Calculated properties

- Ca₂PF (101̄1) surface in R3̄m: r2SCAN (remark: may be polar) surface energy per unit area 0.78 J m⁻²
- K₂NiH₅ (101) surface in P4/mmm, spin-restricted: r2SCAN surface energy per unit area 0.18 J m⁻²
- NiGeO2 in P21, (130) surface: r²SCAN+U (remark: may be polar) surface energy per unit area 0.60 J m⁻²
- Y₂FeRh₃ (0001) surface in P6₃/mmc: r2SCAN surface energy per unit area 1.90 J m⁻²
- CaNi₄As₂ (211) surface in P4₂/mnm, spin-restricted: r2SCAN surface energy per unit area 1.25 J m⁻²
- Y₄Ni₂Zn₃ (081) surface in Cmmm, spin-restricted: r2SCAN surface energy per unit area 1.18 J m⁻²
- Lu₄Zr₃O₁₂ (201̄) surface in P1̄: r2SCAN surface energy per unit area 1.25 J m⁻²
- α-ZnP2 in P43212, (111) surface: r2SCAN surface energy per unit area 0.78 J m⁻²
- Nb₄BeC₂ (130) surface in Cmcm: r2SCAN surface energy per unit area 2.51 J m⁻²
- Fe₅Co₄Ge (201̄) surface in C2/m: r2SCAN surface energy per unit area 2.53 J m⁻²
- ZnSe (100) surface: r²SCAN+rVV10 surface energy per unit area 0.73 J m⁻²; vs expt.: ZnSe (F-43m): surface energy 0.6 J/m² ((110) face, fracture energy, fracture experiments)
- C7H2N2S2F3 in P-1, (012) surface: r²SCAN+rVV10 surface energy per unit area 0.15 J m⁻²
- ye'elimite (Ca4Al6O12(SO4)) in I-43m, (211) surface: r2SCAN (remark: may be polar) surface energy per unit area 1.52 J m⁻²
- HfTa₃Si₂ (100) surface in Fmm2: r2SCAN surface energy per unit area 2.63 J m⁻²
- Li₂SnSiS₄ (110) surface in I4̄2m: r²SCAN+rVV10 surface energy per unit area 0.48 J m⁻²
- CoSeO₄·5H₂O (011̄) surface in P1̄: r²SCAN+rVV10 surface energy per unit area 0.32 J m⁻²